Calculated properties

Y4ZrN5 [I4/m], interstitial He (He_i) by DFT-LDA => He binding energy (one added atom) -2.20 eV, relaxation volume of one He interstitial 4.1 Å3, total magnetic moment of the cell with one extra He atom relative to the pristine cell 0.00 Bohr magnetons
Sc2AlN [C2/c] by r2SCAN meta-GGA => elongation of the crystal's equilibrium form 1.23, flatness of the equilibrium crystal shape 1.056, fraction of the Wulff shape covered by the predominant {hkl} family 34 %, weighted surface energy of the Wulff shape 1.50 J m⁻², ΔE_f (5 nm particle) -1.048 eV atom⁻¹, Wulff shape sphericity Ψ 0.93
Sc4SbTe3 [I4/mmm] by r2SCAN meta-GGA => cell volume per atom 25.5 A^3/atom
Ba4GeO [C2/c] by r2SCAN meta-GGA (remark: the magnetic order is undecided) => largest atomic magnetic moment 0.09 Bohr magnetons, J_s 0.08 T, magnitude of the spin polarisation P at the Fermi energy 53 %
Ag3InSb2 [Cmcm], (021) slab by RPBE (remark: relaxed again to a volume 9% larger than its try's) => RPBE-calculated hydrogen adsorption energy ΔE_H* 0.27 eV, RPBE-calculated sulfur adsorption energy ΔE_S* -0.28 eV, difference in energy of adsorption (H minus S) at the GGA-RPBE level 0.54 eV
double perovskite Sr2CoNbO6 [Fm-3m] by r2SCAN+U, without spin-orbit coupling, at 300 K => electron density-of-states effective mass 4.88 m_0, DOS effective mass m_d* for holes 16.52 m_0
PtSi3P2 [P1] by r2SCAN+rVV10 => compression modulus 137 GPa
Ba2ZnGa [P21/m], (10-1) surface by r2SCAN meta-GGA => work function Φ 1.84 eV
stannite-type Cu2ZnSiTe4 by r2SCAN+rVV10 => elongation of the crystal's equilibrium form 1, flatness of the equilibrium crystal shape 1.07, fraction of the Wulff shape covered by the predominant {hkl} family 41 %, weighted surface energy of the Wulff shape 0.551 J m⁻², ΔE_f (5 nm particle) -0.093 eV atom⁻¹, Wulff shape sphericity Ψ 0.95
Au2GaBO4 [I-4], (123) slab by r2SCAN meta-GGA (remark: perhaps lowered by a distortion) => surface formation energy 0.21 J m⁻²
ZrMoN [P4/nmm], compare: mixture by PBEsol against the same mixture relaxed again => E(compound) − E(competing-phase mixture) in PBEsol 27 meV/atom
Sr3Ga2O6 [P21/c] by HSE06 hybrid DFT => calculated E_g (direct) 4.28 eV